cobalt ditelluride (CoTe2) [P63/mmc]
functional: rev-vdW-DF2
remark: doubtful
E − E(Pnnm): 127.9 meV/atom